Simulation summary

A surface Hf atom (bonded to 5 O, and to O of the adsorbate; 1.0 Å below the adsorbate-free surface's top heavy atom) beside intact adsorbed acetone on bare monoclinic HfO2(-111) (coverage 0.76 per nm²) was studied in PBEsol ΔSCF on r2SCAN+rVV10 geometries (remark: its lab check passed, but had no case like this; its calibration, in a metal, may not carry over; a bond of the surface opens; less sure for a transition metal in a compound), where its BE(Hf 4f7/2) relative to E$_{vac}$ of the surface prior to adsorption (single-line experimental calibration) equals 20.97 eV.